Computed values

With DFT-PBEsol, we obtain for Co5NiSn6 (Cmmm, #65) (at the lattice parameters of Co5NiAl6) a density of states within about 0.4 eV of the Fermi energy of 0.614 states/eV per atom.

With HSE06+D3(BJ), we obtain for Ta2Mo2S7Te (P3m1, #156) (+0.5% uniaxial strain parallel to [1-100]) a density of states within about 0.4 eV of the Fermi energy of 0.281 states/eV per atom.

Calculations on Sr4Ru2CoNiSi4 (Aem2, #39) with DFT-HSE06 yield a density of states within about 0.4 eV of the Fermi energy of 0.481 states/eV per atom.

Calculations on Ru4Rh2NiAl7 (C2/m, #12) (under 9 GPa) with SOGGA yield a density of states within about 0.4 eV of the Fermi energy of 0.322 states/eV per atom.

Calculations on Co6PtNi5 (Immm, #71) with DFT-PBEsol yield a density of states within about 0.4 eV of the Fermi energy of 1.174 states/eV per atom, a spin polarization around the Fermi energy of -67.62 % and a maximum site-projected spin moment of 1.687 μ_B.

With DFT-r2SCAN, we obtain for ZrTiCo2 (P4/mmm, #123) (P4/mmm-ordered, unlike-pair fraction 33%) (remark: doubtful: the cells may be in different spin or electronic states, so their differences needn't come from the stated change) a density of states within about 0.4 eV of the Fermi energy of 0.933 states/eV per atom and a ΔE vs. Fm-3m order of 123.5 meV atom⁻¹.

Calculations on TaNb5As6 (Amm2, #38) with DFT-r2SCAN yield a density of states within about 0.4 eV of the Fermi energy of 0.242 states/eV per atom.

Calculations on In2Al2SeS3 (C2/m, #12) with DFT-r2SCAN yield a density of states within about 0.4 eV of the Fermi energy of 0.063 states/eV per atom.

With DFT-HSE06, we obtain for IrNi3Ag6Al2 (P3m1) a density of states within about 0.4 eV of the Fermi energy of 0.344 states/eV per atom.

With DFT-r2SCAN, we obtain for Nb15Al (Pm-3m) a density of states within about 0.4 eV of the Fermi energy of 1.122 states/eV per atom.

Calculations on Ru3GaGe2 (P-6m2, #187) with DFT-PBEsol yield a density of states within about 0.4 eV of the Fermi energy of 1.201 states/eV per atom and a relative energy vs. the P6/mmm ordering with 60% heteroatomic pairs of 82.20 meV atom⁻¹.

Calculations on Al3P2As (C2/m, #12) (C2/m ordering) with DFT-r2SCAN yield a density of states within about 0.4 eV of the Fermi energy of 0.282 states/eV per atom and a ΔE vs. Immm order of 0.576 meV atom⁻¹.

With optB88-vdW, we obtain for Ag3ZrSe4 (Amm2) a density of states within about 0.4 eV of the Fermi energy of 0.384 states/eV per atom.

With HISS+SOC, we obtain for RuAuNi4Si6 (Pmm2, #25) a density of states within about 0.4 eV of the Fermi energy of 0.195 states/eV per atom.

With DFT-r2SCAN, we obtain for LaAsSb (P4/nmm, #129) a density of states within about 0.4 eV of the Fermi energy of 0.704 states/eV per atom and a highest Γ-point phonon frequency of the simulation cell of 152.5 cm^-1.

Calculations on PbVO3 (P4/mmm) with DFT-PBEsol yield a density of states within about 0.4 eV of the Fermi energy of 0.400 states/eV per atom, an isotropic shear modulus μ (Hill approximation) of 95.77 GPa, a Young's modulus (Voigt–Reuss–Hill average) of 248.6 GPa, a Poisson's ratio (Hill) of 0.298, a v_L (polycrystal) of 6.097 km s⁻¹ and an aggregate shear-wave velocity V_S of 3.272 km s⁻¹.